formula  space group  system  experiment  theory  result
ZnLi<sub>2</sub>F<sub>4</sub>  Cmmm  -  -  hybrid DFT (HSE06)  calculated E<sub>g</sub> 7.62 eV
Sb<sub>2</sub>O<sub>3</sub>  Iba2  -  Sb2O3 (β, cubic, Fd-3m): formation enthalpy -721 kJ/mol, or -1.49 eV/atom  r2SCAN+rVV10  formation energy -1.43 eV atom⁻¹
AlInSeS<sub>2</sub>  Cmc2<sub>1</sub>  -  -  r2SCAN+rVV10  calculated E<sub>g</sub> (direct) 2.22 eV
TlRb<sub>2</sub>Cl<sub>3</sub>  P-3m1  -  -  hybrid DFT (HSE06)  calculated E<sub>g</sub> (direct) 5.09 eV
Tc<sub>2</sub>TiSc  Fm-3m  -  -  DFT (PBEsol)  density ρ 7.83 g/cm³; Fermi-level density of states 0.99 per eV per atom
Bi<sub>2</sub>Ta  C2/m  -  -  DFT (r2SCAN)  density ρ 13.09 g/cm³; signed distance to the hull of all other phases (positive above) 218 meV atom⁻¹; E<sub>coh</sub> per atom 3.96 eV atom⁻¹; Fermi-level density of states 0.179 per eV per atom
HgZrAs2O8  I-4  temperature: 300  -  Boltzmann equation in PET-OMat (on a structure that the potential relaxed and DFT didn't)  average phonon thermal conductivity at room temperature from Boltzmann transport with an ML potential 2.70 W/mK; BTE-calculated κ<sub>latt</sub> in the direction of easiest heat flow at room temperature (ML interatomic potential) 3.30 W/mK; lowest principal lattice thermal conductivity (LTC) at room temperature from a phonon BTE calculation with a machine learning potential (MLP) 1.40 W/mK; ratio of κ<sub>L</sub> along the most conductive direction to that along the least conductive at room temperature (Boltzmann transport, ML interatomic potential) 2.39; MLIP-BTE average κ<sub>lat</sub> at room temperature with no isotope scattering 2.70 W/mK; mode-averaged relative phonon linewidth ⟨Γ/ω⟩ (MLFF + BTE, 300 K) 2.2 %
CuP<sub>4</sub>S<sub>3</sub>I  P-1  -  -  hybrid DFT (HSE06)  calculated E<sub>g</sub> (direct) 2.89 eV